Computed values

DFT (r2SCAN) gives Al6 Nb1 (C2/m) a shortest center-to-vertex distance in the Nb coordination polyhedron of 2.799 Å and a maximum distance from Nb to its first-shell neighbors of 2.864 Å.